DFT results

C9H15GdO12 [No. 9], XPS Gd 3d5/2 signal by hybrid DFT (HSE06) → electron binding energy with the valence band edge E_v taken as zero 1181.05 eV
La2O2Se [No. 164], Zr_{La}, growth conditions giving the lowest defect formation energy by r2SCAN with HSE06 band edges → defect formation energy E^f for a mid-gap Fermi level -0.20 eV
P4/mmm MnAl(201) on Pm-3m CsPbF3(110) by r2SCAN+rVV10 with HSE06 band edges (remark: this method failed a lab check: a barrier's change between two metals on one substrate) → n-SBH 1.90 eV
NiAl(110) on LiAlO2(100) (γ-LiAlO2 structure) by r2SCAN+rVV10 with HSE06 band edges → n-SBH 2.90 eV
Ti5MoMn6 [No. 71] by r2SCAN + SOC → orbital magnetic moment of molybdenum with spins along the b axis -0.008 μ_B, orbital moment of Mo for a-axis magnetisation -0.007 μ_B
α-GeTe [R3m], Al on Ge's site by hybrid DFT (HSE06) → (0/+) charge transition level above the VBM 0.26 eV, (0/+) charge transition level below the CBM 0.47 eV, (−/0) charge transition level above the VBM 0.37 eV, (−/0) charge transition level below the CBM 0.35 eV
Bi2(SeO4)(TeO3)2 [No. 15] by DFT (r2SCAN) → e⁻ polaron eff. mass 6.3 m0
CsAuI4 [No. 15] by r2SCAN+rVV10 → EFG V_zz (Au) 11.0 ×10²¹ V/m², Au quadrupolar asymmetry parameter η_Q 0.33